DFT results

The (001) surface of lanthanum yttrium titanium oxide (LaYTiO5) [P2_1/m, No. 11] was studied in r2SCAN, where its ionization potential (IP) equals 6.09 eV.
VO[BO2F(OH)] (011) [P2_12_12_1, No. 19] was studied in r2SCAN+U+rVV10, where its ionization potential (IP) equals 8.42 eV.
Within r2SCAN, the (112) surface of lanthanum aluminum bromide (LaAlBr6) [P4_122, No. 91] is found to have an ionization potential (IP) of 7.32 eV.
ScAl2AsTe3 (11-20) [P3m1, No. 156] was studied in r2SCAN+rVV10, where its ionization potential (IP) equals 5.09 eV.
Within r2SCAN+rVV10, the (10-1) surface of Cu2CdSiS4 [C2/m] is found to have an ionization potential (IP) of 5.24 eV.
The (100) surface of chromium molybdenum oxide (Cr3Mo2O12) [Pbcn, No. 60] was studied in r2SCAN, where its ionization potential (IP) equals 7.33 eV.
Within r2SCAN, Y3AsS3 (100) [I4_132, No. 214] is found to have an ionization potential (IP) of 4.85 eV.
Within r2SCAN+rVV10, the (010) surface of calcium tin telluride (CaSnTe2) [Cmcm, No. 63] is found to have an ionization potential (IP) of 4.25 eV.